{"compound": "(010)-oriented PtPdGeSi surface", "space_group": "P21/m", "system": "film 5.4 angstroms in thickness", "method": "PBEsol", "N(E) within ~0.2 eV of E_F [states/eV per atom]": 0.473}